NiTa2S6, neutral S vacancy (next to 1 Ni) in a sheet, 27-atom cell by HSE12s → maximum local spin moment 0.872 μ_B
ErH3O3 [P63/m] by HISS (remark: not the ground state) → maximum local spin moment 2.978 μ_B
Nb3ReSe8 [Cm, No. 8], 2D form, 1 layer by mBEEF → maximum local spin moment 0.479 μ_B
LiNbO3-type ZnTiO3 [R3c], Re substituting for Ti, 1 in 8 by GGA-PBEsol (remark: doubtful: differences from other cells or methods may come from unequal k-meshes, smearings or other settings) → maximum local spin moment 1.423 μ_B